Computed values

* CdScCsI$_{6}$ (space group #149): PBEsol mean atomic volume 46.6 Å³ per atom